First-principles data

Within PBEsol on r2SCAN geometries, Ru interstitial migration in hexagonal titanium carbosilicide in P6_3/mmc (remark: not checked against measurements) is found to have a migration barrier (within the (001) plane) of 0.94 eV, a upper bound on the migration barrier (in all three dimensions) of 8.29 eV and a solution energy at the highest saddle (against bulk Ru) of 1.79 eV.
Within PBEsol on r2SCAN geometries, vacancy-mediated Ag diffusion in cubic titanium(IV) carbide in Fm-3m (substitutional on the Ti site, paired with V_Ti) (remark: not checked against measurements; a lower path may be missing; activation energies built on it missed their lab check) is found to have a migration barrier (in all three dimensions) of 5.88 eV and a top of the highest hop in which the guest moves (above the lowest guest-vacancy pair) of 5.88 eV.
Vacancy-mediated Ag diffusion in tetragonal moly disilicide in I4/mmm (substitutional on the Si site, paired with V_Si) was studied in optB86b-vdW on r2SCAN geometries (remark: not checked against measurements; activation energies built on it missed their lab check), where its migration barrier (within the (001) plane) equals 0.60 eV, its upper bound on the migration barrier (in all three dimensions) equals 1.58 eV and its top of the highest hop in which the guest moves (above the lowest guest-vacancy pair) equals 0.13 eV.
Within RPBE, the Y adatom on Al-terminated D019 Al3Y(10-11) (lowest-energy termination, no surface reconstruction) (remark: the same calculation in r2SCAN missed its lab check on pure metals' adatoms; its lowest form is Y on Al's site plus Al adatom; a lower path may exist; this ideal face wouldn't be stable in equilibrium) is found to have a migration barrier (across [010]) of 1.20 eV, an activation energy of diffusion, formation plus migration (across [010], stoichiometric crystal at 300 °C) of 2.46 eV and a migration barrier counted from the lowest metastable state on its path (across [010]) of 0.86 eV.